crystal; system; method; remark; E_seg (vs. equivalent site 3.5 Å deep, negative when this site is preferred) [eV]
Sb_Si defect 0.6 Å beneath the Ni-terminated (100) surface of δ-Ni2Si; axes b < a < c, Sb relaxes off the site; RPBE on rescaled rev-vdW-DF2 geometries; the same calculation in rev-vdW-DF2 missed its lab check on pure metals; -1.84